Calculated properties

ordered crystalline GaInO4Zn, H diffusing interstitially, charge state +1 | r²SCAN (remark: this method missed its lab check) | migration energy along the [0 1 0] direction 0.38 eV
ZnS, Cl migration by the vacancy mechanism, zinc-blende, on S's site, paired with a vacancy of S, charge +3 | RPA+ on HSE06's orbitals (remark: The guest and the vacancy have formal charges of one sign, so they may repel, and be kept together only by the definition; this method missed its lab check) | three-dimensional diffusion barrier 1.49 eV
zinc-blende BN, C diffusing interstitially, charge state 0 | RPA+ on HSE06's orbitals (remark: In earlier runs, with structures that HSE06 relaxed itself, its barrier was 1.75 eV, so r2SCAN's may not suit this or the later methods; this method missed its lab check) | three-dimensional diffusion barrier 1.92 eV
monoclinic HfO2 in P21/c, #14, Si diffusing interstitially, charge state +4 | r²SCAN | migration barrier in the (1 0 0) plane 2.44 eV | upper-bound migration barrier for 3D percolation 3.46 eV
rock-salt HNa, vacancy-mediated Na self-diffusion, charge state -1 | RPA+ on r2SCAN's orbitals | E_m (shortest jump, 3.39 Å) 0.48 eV
rutile GeO2 in P42/mnm, #136, Ge-vacancy-assisted migration of Ge-site Y, charge state -5 | HSE (remark: The guest and the vacancy have formal charges of one sign, so they may repel, and be kept together only by the definition) | migration barrier in the (1 1 0) plane 2.63 eV | energy of the highest-lying transition state in which the impurity atom moves 2.38 eV
orthorhombic NiSi in Pnma, #62, Ni-vacancy-assisted migration of Ni-site Al | r²SCAN | migration energy along [0 1 0] 2.52 eV | energy of the highest-lying transition state in which the impurity atom moves 1.38 eV | upper-bound migration barrier for 3D percolation 2.72 eV
tetragonal O3SrTi, Ca diffusing interstitially, charge state +2 | RPA+ on HSE06's orbitals (remark: this method missed its lab check) | three-dimensional diffusion barrier 1.47 eV
orthorhombic N2OSi2, Ag diffusing interstitially, charge state +1 | r²SCAN (remark: this method missed its lab check) | migration energy along the [0 0 1] direction 0.66 eV
rhombohedral LiO3Ta in R3c, #161, Mo diffusing interstitially, charge state +2, unpaired electrons: 2 | HSE | three-dimensional migration energy 2.46 eV
zinc-blende GaSb, F diffusing interstitially, charge state -1 | CCSD(T) embedded in RPA+ (remark: The region's orbitals weren't clearly set apart from the rest in both structures, so the two regions may not be alike; not checked against measurements) | three-dimensional diffusion barrier 0.69 eV
fluorite-type F2Sr, vacancy-mediated Sr self-diffusion, charge state -2 | r²SCAN (remark: not checked against measurements) | E_m (shortest jump, 4.09 Å) 2.23 eV
SiC, Ta migration by the interstitial mechanism, 3C, charge +1 | RPA+ on HSE06's orbitals (remark: r2SCAN's barrier changed by -0.30 eV from the smaller supercell to the larger, so it may not be converged in the cell's size; In r2SCAN, at the lowest form, the triplet lies only +0.33 eV from the closed shell before it relaxes, and it has a path only in the smaller cell; In earlier runs, with the minimum in another orientation, r2SCAN's value in the smaller cell differed from the larger cell's by 0.22 eV; HSE06's gap at that k-point is only 0.28 eV in one structure, and the RPA is unsure at small gaps; this method missed its lab check) | three-dimensional diffusion barrier 1.16 eV
zinc-blende AsGa, Ge diffusing interstitially, charge state +2 | RPA+ on HSE06's orbitals | three-dimensional diffusion barrier 1.36 eV
anti-ReO3 Cu3N, Cu diffusing interstitially, ion charge: 1, path: the easiest | r2SCAN on a learned potential's paths | migration energy barrier 1.00 eV
bcc Fe in Im-3m, Fe migration by the vacancy mechanism, path: the easiest | r2SCAN on a learned potential's paths | migration energy barrier 0.60 eV
bixbyite O3Y2 in Ia-3, #206, In diffusing interstitially, charge state +1 | HSE | three-dimensional migration energy 1.02 eV
C, Ti migration by the interstitial mechanism, diamond-cubic, charge 0 | RPA+ on HSE06's orbitals | three-dimensional diffusion barrier 1.52 eV
zinc-blende AlAs in F-43m, #216, As-vacancy-assisted migration of As-site N, charge state -1 | HSE | three-dimensional migration energy 2.27 eV | energy of the highest-lying transition state in which the impurity atom moves 2.08 eV
corundum Al2O3 in R-3c, #167, Sn diffusing interstitially, charge state 0 | HSE (remark: In r2SCAN a form with the displaced host atom further from the guest, or the host further rearranged, lies up to 0.4 eV below the lowest compact form) | three-dimensional migration energy 2.19 eV
hexagonal La2O3 in P-3m1, #164, La-vacancy-assisted migration of La-site Sc, charge state -3 | HSE | migration barrier in the (0 0 1) plane 1.65 eV | energy of the highest-lying transition state in which the impurity atom moves 1.58 eV
zinc-blende InP, C diffusing interstitially, charge state +2 | RPA+ on r2SCAN's orbitals | three-dimensional diffusion barrier 1.30 eV
β-Ga2O3 in C2/m, #12, He diffusing interstitially, charge state 0 | r²SCAN | migration energy along [0 1 0] 0.60 eV | E_m in the (2 0 -1) plane (upper bound) 1.45 eV | upper-bound migration barrier for 3D percolation 1.87 eV
CaF2, Cu migration by the interstitial mechanism, fluorite-type, charge +1 | r²SCAN (remark: this method missed its lab check) | three-dimensional diffusion barrier 1.43 eV